First-principles data

reaction Ir(EtCp)(chd)* → Ir(chd)* + (EtCp)* on Ir(211) precovered with 7.7 NH per nm², 1.82 nm² cell, chd: 1,3-cyclohexadiene
functional: r2SCAN+rVV10//rev-vdW-DF2
remark: the same calculation in rev-vdW-DF2 missed its lab check on clean surfaces' barriers; an adsorbate's ring lies on the surface, and has nearly left its metal
activation barrier relative to the adsorbed reactant: 0.41 eV

CH3CH(CH3)OH* → CH3CH(CH2)OH* + H* on Rh(111) at a MeCp precoverage of 1.9 nm⁻², simulation cell of 1.57 nm² in the surface plane
functional: r2SCAN+rVV10//rev-vdW-DF2
remark: the same calculation in rev-vdW-DF2 missed its lab check on clean surfaces' barriers; the slab's lower magnetic state isn't used
activation barrier relative to the adsorbed reactant: 0.65 eV

the reaction cyclo[CH(Si)CHCHCHCH]* → (Cp)* + Si* on Ni/Si-terminated NiSi(010) (axes b < a < c)
functional: optB88-vdW//rev-vdW-DF2
remark: the same calculation in rev-vdW-DF2 missed its lab check
activation barrier relative to the adsorbed reactant: 0.46 eV

SiHCl3* → SiCl3* + H* on Si-terminated CoSi2(111) with 16.1 Si/nm² preadsorbed, simulation cell of 1.12 nm² in the surface plane
functional: optB88-vdW//rev-vdW-DF2
remark: the same calculation in rev-vdW-DF2 missed its lab check on clean surfaces' barriers
activation barrier relative to the adsorbed reactant: 0.69 eV
transition-state level on the energy profile, with the gas-phase reactant as zero: 0.23 eV
E_TS(covered) − E_TS(clean), both relative to the gas phase: 0.03 eV

reaction Mo(C6H6)2* → Mo(cyclo[CCHCHCHCHCH])(C6H6)* + H* on Si-terminated tetragonal MoSi2(112) precovered with 4.8 I per nm², simulation cell of 1.65 nm² in the surface plane
functional: optB88-vdW//rev-vdW-DF2
remark: the same calculation in rev-vdW-DF2 missed its lab check on clean surfaces' barriers; includes a transfer of charge that depends on the cell, and is probably overstated; the surface itself rearranges; the layer rearranges into a higher form than its reference, and a lower one may exist; only an estimate, as no saddle converged
activation barrier relative to the adsorbed reactant: 1.42 eV

the reaction TaBr5* → TaBr4* + Br* on Si-terminated TaSi2(10-12) precovered with 6.5 I per nm², 1.53 nm² cell
functional: optB88-vdW//rev-vdW-DF2
remark: the same calculation in rev-vdW-DF2 missed its lab check on clean surfaces' barriers; the surface itself rearranges; an adsorbed state may be short-lived; the layer rearranges into a higher form than its reference, and a lower one may exist; the search may have missed a lower arrangement of the layer; only an estimate, as no saddle converged
activation barrier relative to the adsorbed reactant: 1.62 eV

the reaction MoO2Br2* → MoO2Br* + Br* on Mo(321) precovered with 6.3 Br per nm², 1.11 nm² cell
functional: r2SCAN+rVV10//rev-vdW-DF2
remark: the same calculation in rev-vdW-DF2 missed its lab check on clean surfaces' barriers; the layer rearranges into a higher form than its reference, and a lower one may exist; the saddle has no imaginary mode on a rigid slab
activation barrier relative to the adsorbed reactant: 0.44 eV

reaction SiCH3* → CH3* + Si* on Ni-terminated δ-Ni2Si(100) (axes b < a < c) precovered with 13.4 Si per nm², simulation cell of 1.05 nm² in the surface plane
functional: r2SCAN+rVV10//rev-vdW-DF2
remark: the same calculation in rev-vdW-DF2 missed its lab check on clean surfaces' barriers; the surface itself rearranges
activation barrier relative to the adsorbed reactant: 1.49 eV
reverse E_a relative to isolated adsorbed products: 2.21 eV
E_TS(covered) − E_TS(clean), both relative to the gas phase: 0.99 eV

reaction Ni(dmap)* → Ni* + dmap* on Al-terminated NiAl(100), dmap: 1-dimethylamino-2-propoxide
functional: RPBE//rev-vdW-DF2
activation barrier relative to the adsorbed reactant: 0.61 eV

dissociation of BHN(C(CH3)(NCH3))(CH3)* into Me-amd* and BH* on Co(0001), Me-amd: N,N'-dimethylacetamidinate
functional: optB88-vdW//rev-vdW-DF2
remark: the same calculation in rev-vdW-DF2 missed its lab check
activation barrier relative to the adsorbed reactant: 0.82 eV

conversion of adsorbed cyclo[C(CC)CCCHCH] to adsorbed CHCHC(CC)CC on RuAl(110) terminated by both Al and Ru
functional: optB88-vdW//rev-vdW-DF2
remark: the same calculation in rev-vdW-DF2 missed its lab check
activation barrier relative to the adsorbed reactant: 1.44 eV

reaction Cu(P(CH3)3)(acac)* → Cu(CH3C(O)CHC(CH2)O)(P(CH3)3)* + H* on Al/Cu-terminated θ-CuAl2(101), acac: acetylacetonate
functional: optB88-vdW//rev-vdW-DF2
remark: the same calculation in rev-vdW-DF2 missed its lab check; only an estimate, as no saddle converged
activation barrier relative to the adsorbed reactant: 0.86 eV
transition-state level on the energy profile, with the gas-phase reactant as zero: -2.00 eV

SiH2I2* ⟶ SiHI2* + H* on a 19.1 nm⁻² Ir-precovered, Si-terminated IrSi(011) surface (b < a < c), simulation cell of 1.57 nm² in the surface plane
functional: optB88-vdW//rev-vdW-DF2
remark: the same calculation in rev-vdW-DF2 missed its lab check on clean surfaces' barriers; it may split as it lands; the saddle has no imaginary mode on a rigid slab; the surface itself rearranges
activation barrier relative to the adsorbed reactant: 0.27 eV

H loss from BH2N(C(CH3)(NCH3))(CH3)* to give BHN(C(CH3)(NCH3))(CH3)* + H* on the Ni(111) facet
functional: rev-vdW-DF2
remark: this method missed its lab check; a lower, chelated state may have been missed
activation barrier relative to the adsorbed reactant: 0.21 eV

SiH4* → SiH3* + H* on Si-terminated tetragonal WSi2(112) with 14.5 preadsorbed Si atoms/nm², simulation cell of 1.24 nm² in the surface plane
functional: RPBE//rev-vdW-DF2
remark: the surface itself rearranges; the layer rearranges into a lower form than its reference; an adsorbed state may be short-lived; the search may have missed a lower arrangement of the layer
activation barrier relative to the adsorbed reactant: 0.54 eV

the reaction Ru(cyclo[CH2CHCHCHCHCH])(PhEt)* → Ru(PhEt)* + cyclo[CH2CHCHCHCHCH]* on Ru(10-11), PhEt: ethylbenzene
functional: RPBE//rev-vdW-DF2
remark: an adsorbate's ring lies on the surface, and has nearly left its metal; the saddle is mainly another motion than the bond's breaking
activation barrier relative to the adsorbed reactant: 0.37 eV